Calculated properties

Formula	Space group	Theory	Formation energy from the elements [eV/atom]
Pd4BaCsAs4	P4/mmm, No. 123	r²SCAN	-0.65
V2TiZnO8	C2/m, No. 12	r²SCAN	-2.57
NbTaPdS6	Cm, No. 8	r2SCAN+rVV10	-0.97
TiCs2O3	Cmcm, No. 63	r²SCAN	-2.60
FeNbSb half-Heusler	-	r2SCAN+rVV10	-0.27
MnBa2O3	C2/c, No. 15	r2SCAN+U	-2.60
NiYSiH	P4/nmm, No. 129	r²SCAN	-0.82
CaYPd6	P4/mmm	r²SCAN	-0.70